We ran BEEF-vdW on CaRuAs [P4/nmm] and found that its density of states within about 0.2 eV of the Fermi energy is 0.766 states/eV per atom.